Simulation summary

ferroelectric orthorhombic HfO2, titanium incorporated on the hafnium sublattice, charge +2, spin 1, about C1 symmetry, nucleus: Hf with 7 O at 2.09 to 2.21 Å, 2.17 Å from the atom with the most spin by r2SCAN on HSE06 geometries (remark: hardly checked against measurements for such a metal; a lower, rearranged state exists; the electron may be partly the host's own; the isotropic part lacks core polarization) -> ¹⁷⁷Hf isotropic hyperfine parameter a_iso -9.69 MHz, dipolar ¹⁷⁷Hf hyperfine coupling constant T (A∥ = a_iso + 2T) -0.39 MHz